Simulation summary

r²SCAN predicts that trippkeite (copper(II) metaarsenite) has a mean Bader atomic volume of copper of 9.3 Å³, a mean Bader atomic volume of arsenic of 20.2 Å³ and a mean Bader atomic volume of oxygen of 13.7 Å³.
r²SCAN predicts that PtTiP [Pnma] has a mean Bader atomic volume of titanium of 10.0 Å³, a mean Bader atomic volume of platinum of 18.4 Å³ and a mean Bader atomic volume of phosphorus of 15.2 Å³.
r²SCAN gives PtMn2Cr [P4/mmm] a mean Bader atomic volume of chromium of 12.0 Å³, a mean Bader atomic volume of manganese of 11.9 Å³ and a mean Bader atomic volume of platinum of 21.8 Å³.
r2SCAN+U gives RbMn(CO3)2 [P-1] a mean Bader atomic volume of rubidium of 25.9 Å³, a mean Bader atomic volume of manganese of 8.1 Å³, a mean Bader atomic volume of carbon of 3.2 Å³ and a mean Bader atomic volume of oxygen of 14.6 Å³.
r²SCAN gives TiCoB [P-62m] a mean Bader atomic volume of titanium of 8.5 Å³, a mean Bader atomic volume of cobalt of 11.4 Å³ and a mean Bader atomic volume of boron of 10.4 Å³.
r2SCAN+rVV10 gives ULiCl6 [C2] a mean Bader atomic volume of lithium of 3.7 Å³, a mean Bader atomic volume of uranium of 17.2 Å³ and a mean Bader atomic volume of chlorine of 31.2 Å³.
r2SCAN+U predicts that Sn2FeF11 [Ibam] has a mean Bader atomic volume of iron of 7.7 Å³, a mean Bader atomic volume of tin of 9.2 Å³ and a mean Bader atomic volume of fluorine of 13.7 Å³.
r²SCAN predicts that YbAmO4 [R-3m] has a mean Bader atomic volume of ytterbium of 11.8 Å³, a mean Bader atomic volume of americium of 13.9 Å³ and a mean Bader atomic volume of oxygen of 12.0 Å³.
r²SCAN predicts that Sc5NiRh4 [P4/mmm] has a mean Bader atomic volume of scandium of 10.2 Å³, a mean Bader atomic volume of nickel of 20.2 Å³ and a mean Bader atomic volume of rhodium of 23.1 Å³.
r²SCAN predicts that Ni2VGa [I4/mmm] has a mean Bader atomic volume of nickel of 12.7 Å³, a mean Bader atomic volume of vanadium of 9.8 Å³ and a mean Bader atomic volume of gallium of 12.6 Å³.
r2SCAN+rVV10 gives PaBaRb2Se4 [P2/m] a mean Bader atomic volume of rubidium of 29.9 Å³, a mean Bader atomic volume of barium of 27.7 Å³, a mean Bader atomic volume of protactinium of 22.5 Å³ and a mean Bader atomic volume of selenium of 41.7 Å³.
r2SCAN+rVV10 gives NbWSeS3 [Pm] a mean Bader atomic volume of niobium of 12.3 Å³, a mean Bader atomic volume of tungsten of 13.7 Å³, a mean Bader atomic volume of selenium of 24.0 Å³ and a mean Bader atomic volume of sulfur of 22.2 Å³.
r²SCAN gives V2PaYO8 [I-4m2] a mean Bader atomic volume of yttrium of 11.9 Å³, a mean Bader atomic volume of protactinium of 15.2 Å³, a mean Bader atomic volume of vanadium of 8.6 Å³ and a mean Bader atomic volume of oxygen of 14.7 Å³.
r2SCAN+rVV10 gives C2H3Cl3GaN [Pnma] a mean Bader atomic volume of gallium of 10.7 Å³, a mean Bader atomic volume of carbon of 9.9 Å³, a mean Bader atomic volume of nitrogen of 21.2 Å³, a mean Bader atomic volume of hydrogen of 5.9 Å³ and a mean Bader atomic volume of chlorine of 35.5 Å³.
r²SCAN predicts that Zn2AuNb [P4/mmm] has a mean Bader atomic volume of niobium of 16.6 Å³, a mean Bader atomic volume of gold of 19.2 Å³ and a mean Bader atomic volume of zinc of 13.6 Å³.
r²SCAN gives In3Ti13 [Amm2] a mean Bader atomic volume of titanium of 16.4 Å³ and a mean Bader atomic volume of indium of 26.4 Å³.